Calculated properties

According to rev-vdW-DF2, the band of the O-H stretch of OH bonded to Si (2 modes per cell) at the reacting site before the step O-H* + MoO2Cl2 → O-MoO2Cl* + HCl on Si(100)-(2×1) surface made up of H–Si–Si–OH dimers with all OH groups on one side of the row (in-plane cell area of 1.2 nm²) has a ⟨d⟩ of the stretching bonds of 0.974 Å.

At the r2SCAN+rVV10 level, the band of the Si-O stretch of OH bonded to Si (mixed with the antisymmetric Mo-O stretch of O bonded to Mo and Si; Si-O stretch of O bonded to Mo and Si; the lower in wavenumber of 2 such; one mode per cell) at the reacting site after the step O-H* + O-MoCl4* → (O)2MoCl3* + HCl (earlier: MoCl5 binds at O-H and loses Cl as HCl) on a-SiO2 terminated by OH at an areal density of 4.1 nm⁻² (in-plane cell area of 1.5 nm²) (remark: one small patch, and a learned potential made the glass; the product may have lower forms) shows a ⟨d⟩ of the stretching bonds of 1.615 Å, a Cartesian interatomic force constant along the bond of 28.5 eV/Å² and a fraction of the band's vibrational character from the assigned motion of 32 %.

According to r2SCAN+rVV10, the band of the Si-N stretch of NH2 bonded to Si (mixed with the motion of the slab's own bonds; one mode per cell) at the reacting site after the step N-H* + Hf(NEtMe)4 → N-Hf(NEtMe)3* + HNEtMe on NH2/NH-terminated β-Si3N4(0001) (6.0 NH2 nm⁻², 6.0 NH nm⁻²) (in-plane cell area of 1.5 nm²) (remark: the product may have lower forms) has a ⟨d⟩ of the stretching bonds of 1.713 Å, a Cartesian interatomic force constant along the bond of 21.6 eV/Å² and a fraction of the band's vibrational character from the assigned motion of 49 %.